Calculated properties

Q: What does PBE give for tetragonal silica (SiO2) [I41/amd]?
A: The energy relative to the C2/c structure is 238.4 meV/atom.

Task: estimate the PBEsol result for α-cristobalite GeO2 [P41212].
Answer: energy relative to the C2/c structure -29.45 meV/atom